Computed values

NbAlSr4O8 [C2/m] was studied in GGA-PBE, where its bulk modulus equals 121 GPa.

Ti2BiNaO6 [R3] was studied in r²SCAN+rVV10, where its hole mass (harmonic mean over directions) equals 2.402 m_e.